Computed values

1. amorphous InGaZnO4, metal with the most spin at an O vacancy holding one H (charge 0; with one electron trapped on metals): HSE06 on r2SCAN geometries (remark: not checked against measurements; a learned potential made the glass; this method's Ga and In couplings were 30 to 70% too small in two measured radicals; the isotropic part lacks core polarization; such forms are almost never the stable ones; most sites may ionize in a larger cell; some sites aren't minima in HSE06; some sites ionize in HSE06; some sites have a separate and much higher structure than the next lower charge's) isotropic ¹¹⁵In hyperfine coupling, mean over 21 sites where that is In 4753 MHz, lowest ¹¹⁵In Fermi contact hyperfine coupling over 21 sites where the metal in question is In 1437 MHz, isotropic ¹¹⁵In HFCC (maximum over 21 sites with In as that atom) 7978 MHz, site-to-site 1σ variation in the isotropic hyperfine coupling of ¹¹⁵In over the 21 sites where that is In 1964 MHz, isotropic ¹¹⁵In hyperfine coupling (mean over the 3 sites where it's bonded to 3 O and 1 H) 5103 MHz, ⟨A_iso⟩ for ¹¹⁵In over the 10 sites bonded to 4 O 5054 MHz